| Crystal | Space group | Case | Method | Remark | E_surf [J/m²] |
|---|---|---|---|---|---|
| CFeGe₂MnSc₂ | Cm | (010) facet, slab thickness = 7.3 Å | BLYP | doubtful: it includes the strain energy of another functional's geometry | 1.6 |